Computed values

bare bixbyite Sc2O3(111), reaction Sc(OCH3)2* + CH3OH(g) → Sc(OCH3)3* + H* (on O) at a top Sc atom (originally bonded to 5 O), 1.67 nm² cell | r2SCAN+rVV10 (remark: not checked against measurements; a state may be metastable) | reaction energy of ligand uptake -1.26 eV
a-HfO2/a-In3GaZn2O8 stack, added N atom (bonded to 2 O at 1.33 to 1.34 Å with an angle of 108°; 1.1 Å into the amorphous In3GaZn2O8 from the interface) at N on O's site with added H (charge +5; spin moment 1 μB; 1.8 Å into the amorphous In3GaZn2O8 from the interface) in a stack | HSE06 (remark: one small model of the interface; includes a wider rearrangement of the stack; atoms move off their sites) | IAO atomic charge of nitrogen in the electronic ground state 0.10 e
a-InGaO (In:Ga = 1:2), Ga atom (bonded to 4 O at 1.86 to 1.92 Å), defect-free, quenched sample 3 | HSE06 on r2SCAN geometries (remark: such values missed their lab check; a learned potential made the glass) | ⁷¹Ga quadrupole coupling C_Q (eQV_zz/h) -11.3 MHz
a-GaZnO (Ga:Zn = 5:1), Zn atom (bonded to 4 O; 3.16 Å from the defect) at interstitial H (charge -1; as a hydroxyl; nearest metals Ga at 2.3 Å, Zn at 2.4 Å, Ga at 2.6 Å, Ga at 3.1 Å and Zn at 3.2 Å) | r2SCAN (remark: not checked against measurements; a learned potential made the glass; metals trap two of the electrons; without the cell's charged background, about 0.2 eV higher per unit of positive charge; with the core hole its sign may differ) | Zn 1s BE shift (initial state only) vs. mean Zn BE of the defect-free film -0.04 eV | ΔE_B(Zn 1s, initial state) with respect to the same site in the defect-free cell 0.09 eV
Re at the coincidence interface of Mo(110) with β-Si3N4(0001), one solute atom per 1.05 nm², matched at 15:2 surface cells, rotated by 19.5°, Si3N4 strained by 3.6% and 1.5% | r2SCAN (remark: this method missed its lab check; an idealized interface, with no sites tried inside the Si3N4; the fracture surfaces are metastable; the parted face has a broken bond, near which the guest sits; includes a transfer of charge that parted faces wouldn't have) | ΔW_sep per solute atom (Rice-Wang), solute on the Si3N4 fracture surface, negative for embrittlement 0.93 eV | ΔW_sep/A, solute on the Si3N4 fracture surface 0.14 J/m2
homogeneous gas reaction RuO4 + H2S → RuO3(OH)(SH) (addition route) | ωB97X-D3(BJ) (remark: a species has a lower, rearranged form; a ground state's spin is unsure) | q(Ru) (Hirshfeld, product) 0.94 e
Ag [No. 225], vacancy-mediated Mg diffusion on the Ag sublattice, path: the lowest for long-range travel | PBEsol (remark: this method missed its lab check) | pressure derivative of the migration barrier, dE_m/dP 3.1 Å3 | dE_m/dε for in-plane biaxial strain, (111) plane (ε > 0 in tension, min. over orientations) -31 meV/% | dE_m/dε for in-plane biaxial strain, (111) plane (ε > 0 in tension, max. over orientations) -21 meV/% | minimum strain derivative of the migration barrier over orientations, uniaxial stress along [100] (tensile strain positive) -58 meV/% | max. dE_m/dε over orientations (uniaxial stress ∥ [100], tensile ε > 0) 27 meV/%
layered hexagonal (held flat) GaN with Li on 12.5% of the cation sites and Hf on 25% of the cation sites, stress-free, one quasi-random Ga30Hf12Li6N48 cell | r2SCAN+rVV10 (remark: not checked against measurements) | lattice parameter a 3.445 Å | lattice parameter c 4.576 Å
a 2-atom Ir cluster on hydroxylated α-Al2O3(0001), with 15.3 bridging OH per nm², lowest form found, unreacted with the surface | PBEsol (remark: the same calculation in r2SCAN+rVV10 missed its lab check; the intact adatom is only metastable) | cluster binding energy per atom vs. separated adatoms on the surface (positive = bound) 1.82 eV | detachment energy of one atom to an isolated adatom 3.64 eV
a-InZnO (In:Zn = 1:5), Zn atom (neighbours O at 1.98, 1.98 and 2.05 Å; H at 1.74 Å; nearest metal Zn at 2.89 Å; 1.74 Å from the defect) at an O vacancy holding one H (charge -1; as H on metal; the missing O was bonded to 1 In and 3 Zn; nearest metals Zn at 1.9 Å, Zn at 2.0 Å, Zn at 2.1 Å, In at 2.6 Å and Zn at 3.1 Å) | r2SCAN (remark: such values missed their lab check; a learned potential made the glass; metals trap two of the electrons, and in HSE06 such forms are almost never as stable as charge +1; the sign means little, as η is near 1) | ⁶⁷Zn C_Q -11.3 MHz | η (EFG) 0.91
H-saturated Ge(100)-2×1 (two H per dimer, one on each Ge), gain peak (mostly the umbrella of CH3 bonded to N) in the infrared difference spectrum (after less before, reacting groups only, field normal to the surface, 20 cm-1 line width) of the step Ge-H* + Hf(NEtMe)4 → Ge-NEtMe* + HfH(NEtMe)3, 1.3 nm² cell | r2SCAN+rVV10 (remark: the product may have lower forms) | harmonic frequency ω 1432 cm^-1
bare TiN(100), C atom (in C9H17N2Zr; bonded to 3 H and N; one of 4 alike) of the adsorbed product of the step ZrCp(NMe2)3 → Zr(C5H5)(NMe2)2* + NMe2*, coverage 0.86 per nm² | RPBE ΔSCF on r2SCAN+rVV10 geometries (remark: its lab check passed, but had no case like this; the program warned about the relaxation's electronic state; the product may have lower forms; the hole is probably overscreened in this small cell) | E_B(C 1s) (E_F = 0, calibrated to one experimental line) 286.36 eV
Si2H6 on the PF3-modified NiSi2(111) slab (silicon termination, initial PF3 surface density 1.7 per nm²), 1.15 nm² cell | rev-vdW-DF2 | q_Bader(ads) -0.04 e | Δφ on adsorption 0.05 eV | highest harmonic vibrational frequency of the adsorbate 2153 cm^-1
non-crystalline In–Ga–Zn oxide with [In]:[Ga]:[Zn] = 3:1:1, In atom (bonded to 6 O; to 5 O without the defect; 3.14 Å from the defect) at an O vacancy (charge +2; the missing O was bonded to 3 In; nearest metals In at 2.2 Å, In at 2.5 Å, In at 3.1 Å, Ga at 3.5 Å and In at 3.5 Å) | r2SCAN (remark: such values missed their lab check, which had only other elements; a learned potential made the glass) | nuclear quadrupole interaction constant C_Q(¹¹⁵In) 284 MHz | η (EFG) 0.16
NiF2(110), reaction Ni* + 2 F* + 2 Hhfac(g) → Ni vacancy + Ni(hfac)2(g) + 2 HF(g) at a top Ni atom (originally bonded to 5 F), 1.20 nm² cell | ωB97M-V//r2SCAN+rVV10 (remark: r2SCAN+rVV10 missed its lab check on which materials etch; a structure isn't fully relaxed; another spin state is close in energy) | total reaction energy per atom removed 3.90 eV
NiAl [No. 221], Cl adatom on the (110) surface, unreconstructed, with the step along [1-11], on the vicinal (5 4 -1) surface with terraces 10.5 Å wide, one Cl per 9.9 Å of step, with Cl in the terrace's middle, bonded to 1 Ni of the terrace and 2 Al of the terrace | RPBE on rescaled PBEsol geometries (remark: not checked against measurements) | relative energy ΔE with respect to the most favorable terrace site 0.00 eV
beta-Si3N4, defect pair of Hf replacing Si and P replacing Si (Hf_Si–P_Si), charge -3, atom: P with 2 N at 1.83 to 1.84 Å, part of the defect | PBEsol ΔSCF on r2SCAN geometries (remark: such values missed their lab check, which had only other elements) | P 2p core-level binding energy shift relative to substitutional P on the Si site in charge state +1 -5.81 eV
rearranged form of bare monoclinic HfO2(001), then modified (O replaced by S: 8.5 per nm²), recoil ejection of Hf from the surface, kick along the outward normal to the Hf atom, which has 2 Hf-O and 4 Hf-S bonds to the surface and lies 1.38 Å below the highest atom, 1.06 nm² cell at 0 K | r2SCAN molecular dynamics (remark: not checked against measurements; may be off, as the trajectory didn't conserve energy well; it passes close to another atom) | E_th (Hf ejected as HfS2) 13.7 eV
V_O–H complex near the a-HfO2/a-Al2O3 interface, 0.1 Å into the amorphous Al2O3 from interface 1 | HSE06 (remark: one site in one model) | d(H–Al), shortest bond of the H atom, q = +1 1.722 Å | Q(H) from IAO analysis, charge state +1 -0.29 e
rutile (TiO2), Rh replacing Ti (Rh_Ti), charge 0, spin 1/2, about C2h symmetry, nucleus: O with 2 Ti at 1.90 to 1.96 Å and 1 Rh at 2.00 Å, 2.0 Å from the atom with the most spin, mean of 2 alike | HSE06 | isotropic ¹⁷O hyperfine constant A_iso -1.27 MHz | anisotropic part b of the ¹⁷O hyperfine interaction (A∥ = a_iso + 2b) -3.23 MHz | ¹⁷O nuclear quadrupole coupling e²Qq/h -5.20 MHz | quadrupole asymmetry parameter 0.48 | site spin magnetisation (Voronoi-cell integration) 0.009 electrons | net p-electron spin within the atom's projector augmented-wave sphere 0.006 electrons
S(O)2(OH)(OOH) + GeH2(OH)(GeH3) → H2SO4 + GeH2(OH)(OGeH3) (in water), undissociated molecules at 1 mol/L in pure water, no explicit solvent | ωB97M-V/C-PCM//B3LYP-D4 (remark: checked against only a few measurements) | G(products) − G(reactants) at 25 °C -388.8 kJ/mol
gaseous Co(OAc)3, name: tris(acetato)cobalt | binary-encounter-Bethe (BEB) theory on G0W0 levels//ωB97X-D3(BJ) (remark: not checked against measurements) | total ionization cross section at an incident electron energy of 12 eV 0.392 Å² | total ionization cross section at an incident electron energy of 15 eV 2.17 Å² | total ionization cross section at an incident electron energy of 20 eV 7.09 Å² | total ionization cross section at an incident electron energy of 30 eV 15.3 Å² | total ionization cross section at an incident electron energy of 50 eV 23.4 Å² | total ionization cross section at an incident electron energy of 70 eV 26.1 Å²
α-cristobalite SiO2(101) with a single-silanol density of 4.9 nm⁻², band of the O-H stretch of OH bonded to Si and Zr (one mode per cell) at the reacting site before the step Zr-O-H* + Hf(NMe2)4 → Zr-O-Hf(NMe2)3* + HNMe2 (earlier: ZrCl4 binds at O-H and loses Cl as HCl, then H2O replaces the grafted group's Cl with OH, releasing HCl (three times)), 1.6 nm² cell | PBEsol (remark: not checked against measurements) | I_IR per cell (E ⊥ surface) 23 km/mol
GaSb [No. 216], in shear on (111) along [1-10], other stresses relaxed | RPBE | shear component of the Cauchy stress at an imposed shear strain of 1.4% 0.33 GPa | shear component of the Cauchy stress at an imposed shear strain of 3.5% 0.82 GPa | shear component of the Cauchy stress at an imposed shear strain of 7% 1.59 GPa | shear component of the Cauchy stress at an imposed shear strain of 10.5% 2.30 GPa | shear component of the Cauchy stress at an imposed shear strain of 14% 2.92 GPa | shear component of the Cauchy stress at an imposed shear strain of 17.5% 3.37 GPa
clean Al(111), etch step CH3F(g) → CH3 (on 1 Al) + F (on 1 Al) (CH3F breaking its C-F bond), 1.10 nm² cell | r2SCAN+rVV10 (remark: not checked against measurements) | barrier height measured from the adsorbed state 0.61 eV | ΔE_TS (relative to the separated reactants) 0.41 eV | reverse activation barrier, E_a,rev 2.47 eV | overall barrier height, max(E_j − E_i) for state j after state i 0.61 eV
ScAl7N8 [No. 8], Ce replacing Sc (Ce_Sc), an ordered alloy | r2SCAN with HSE06 band edges (remark: a further charge may be stable; not checked against measurements) | highest stable charge q 1 e
C-type Y2O3, defect pair of N replacing O and Si replacing Y (N_O–Si_Y), charge +2, C1 symmetry, local vibrational mode: the 4th highest of 5 | r2SCAN | fractional contribution to the mode's kinetic energy from the larger contributor of 2 oxygen atoms 1.68 Å from the defect's silicon 0.50 | modal KE fraction (O neighbour, 1.67 Å from defect Si) 0.19 | proportion of the vibrational mode's kinetic energy localised on the silicon of the defect 0.12 | proportion of the vibrational mode's kinetic energy localised on the nitrogen of the defect 0.09 | proportion of the vibrational mode's kinetic energy carried by an O neighbour 1.68 Å away from the Si of the defect (lesser share of 2 such neighbours) 0.08
clean Rh(111), ordered monolayer of the sulfonic acid C6H6O3S (R-SO3H → RSO3* + ½ H2, R = phenyl), 4.02 molecules per nm², 2 per cell | r2SCAN+rVV10 on rev-vdW-DF2 geometries (remark: this kind of calculation missed its lab check; such changes were mostly too negative) | overlayer-induced change in work function ΔW -2.63 eV
In2O3 (amorphous), reaction In-O + H2 → In-H + H-O of one molecule with one In-O bond, at one 2.11 Å bond picked as typical, with the attacked In bonded to 5 O, and the leaving O to 4 In at angles of 99°, 117° and 126° to the bond | transition-state theory on r2SCAN+rVV10 (remark: not checked against measurements; a learned potential made the glass; other bonds change too; reducing the cations instead may be far more favourable; no tunnelling or back reaction) | log10(A/s⁻¹) at 25 °C (ZPE term included in A) 14.8 | log10(A/s⁻¹) at 400 °C (ZPE term included in A) 13.9 | log10(A/s⁻¹) at 900 °C (ZPE term included in A) 13.7
rock-salt-structured SrO with Sr-site Ba substitution (2 in 16 f.u.), one quasi-random cell, stress-free, space group Fmmm, pseudocubic axes a ≤ b ≤ c | PBEsol on r2SCAN+rVV10 geometries (remark: not checked against measurements) | mean Ba Born charge Z* parallel to a 2.75 e | average Born dynamical charge of Ba along b 2.75 e | average dynamical effective charge of barium in the c direction 2.73 e | mean Sr Born charge Z* parallel to a 2.46 e | average Born dynamical charge of Sr along b 2.46 e | average dynamical effective charge of strontium in the c direction 2.46 e
clean Cu(110), ordered monolayer of the thiol C4H10S (R-SH → RS* + ½ H2, R = butyl), 3.72 molecules per nm², 1 per cell | BEEF-vdW on rev-vdW-DF2 geometries (remark: not checked against measurements) | work function of the bare surface 4.66 eV
freestanding anatase (I41/amd) TiO2 (101) slab with 6 cation layers, 2×1 cell, bare, doped with 2 In for Ti and 1 O vacancy per 39 Å² cell, dopants in the second cation layer | PBEsol on r2SCAN+rVV10 geometries (remark: not checked against measurements) | solution energy (taking up bixbyite In2O3 and giving off rutile TiO2) 1.362 eV per In | change in vacuum-level discontinuity on dopant incorporation (surface near the dopants minus remote surface) -0.44 eV